First-principles data

Formula, Space group, System, Method, Remark, Result
Ti₂Pt₃Cu₃, R32, -, r²SCAN, -, Vzz at the Pt nucleus -21.8 ×10²¹ V/m²; asymmetry parameter of the electric field gradient at Pt 0.40
Pd₃IrTe₈, C2/m, -, r²SCAN+rVV10, -, Vzz at the Ir nucleus 8.88 ×10²¹ V/m²; asymmetry parameter of the electric field gradient at Ir 0.32; magnitude of CQ(Ir) 175 MHz; highest NQR transition frequency for Ir 89.1 MHz
germanium selenide (001) covered by monoclinic bismuth vanadate (010), -, -, r²SCAN+rVV10 with HSE06 band edges, this method missed its lab check, Ec(BiVO₄) - Ec(GeSe) -0.79 eV
ZrIrSi, Pnma, -, r²SCAN, -, magnitude of CQ(Ir) 199 MHz; highest NQR transition frequency for Ir 107 MHz; asymmetry parameter of the electric field gradient at Si 0.31
Na₂AgMgF₆, P2₁/c, -, r²SCAN, -, Néel point 0.95 K; magnetic transition temperature (MFA) 4.5 K
Pd₃S(001) on top of bismuth stannate (110), -, -, r²SCAN+rVV10 with HSE06 band edges, this method failed a lab check: a barrier's change between two metals on one substrate, electron injection barrier 0.91 eV
"O-Sn glass (33.3 at.% Sn, balance O)", -, "Ag at an interstitial site, mean over sites, Fermi level at the valence band's top, against fcc Ag", r²SCAN, the same calculation in HSE06 failed its lab check; a learned potential made the glass, defect formation energy (q = +3) -1.33 eV
ditantalum boride (101) on top of Bi₂Se₃O₁₀(110), -, -, r²SCAN+rVV10 with HSE06 band edges, this method failed a lab check: a barrier's change between two metals on one substrate, electron injection barrier 2.05 eV